With ωB97M-V//ωB97X-D3(BJ), we obtain for the gas-phase dissociative ionization e⁻ + GaMeBr → GaMe + Br⁺ + 2 e⁻ (remark: not checked against measurements) a 0 K thermochemical threshold energy of 13.96 eV.
With PBE0-D3(BJ)//ωB97X-D3(BJ), we obtain for the gas-phase dissociative electron attachment e⁻ + MoO2(OiPr) → MoO(OiPr)⁻ + O (remark: not checked against measurements) a 0 K thermochemical threshold energy of 5.37 eV.
With PBE0-D3(BJ)//ωB97X-D3(BJ), we obtain for the gas-phase dissociative electron attachment e⁻ + Hf(EtCp)(NMe2)3 → Hf(EtCp)(NMe2)2⁻ + NMe2 (remark: not checked against measurements) a 0 K thermochemical threshold energy of 3.63 eV.
With CCSD(T)//ωB97X-D3(BJ), we obtain for the gas-phase ion-pair formation e⁻ + SiBr(NMe2) → Si(NMe2)⁺ + Br⁻ + e⁻ (remark: not checked against measurements) a 0 K thermochemical threshold energy of 6.90 eV.